First-principles data

pyrochlore La2Hf2O7 (space group Fd-3m) by DFT-HSE06 -> calculated band gap E_g 5.93 eV; vs expt.: La2Hf2O7 (pyrochlore, Fd-3m): optical gap = 5.55 eV (film, indirect, annealed at 950 C, transmittance Tauc plot)